Calculated properties

Within r2SCAN+rVV10, MoO2Cl2 adsorbed on a full inhibitor layer of diethyl sulfide (bound by Et2S → C2H5S* + C2H5*; 2.6 per nm²) on clean Mo(110) surface (1.54 nm² supercell) (remark: the inhibitors move aside, over an unknown barrier) is found to have a shortest distance from the molecule's O to the surface's Mo of 2.02 Å, a shortest distance from the molecule's Mo to the surface's Mo of 2.54 Å, a height of the precursor's Mo above the undisturbed layer's top heavy atom of -2.3 Å and a net Bader charge of the adsorbed molecule of -2.05 e.